Simulation summary

m-HfO<sub>2</sub>, Nb–La defect pair (NbHf–LaHf), charge +2, spin 1, about C1 symmetry, nucleus: Hf with 7 O at 2.02 to 2.51 Å, 6.39 Å from the atom with the most spin / PBEsol on HSE06 geometries (remark: the isotropic part lacks core polarization) / isotropic ¹⁷⁷Hf hyperfine coupling a -6.98 MHz / axial ¹⁷⁷Hf hyperfine coupling b (A∥ = a + 2b) -0.32 MHz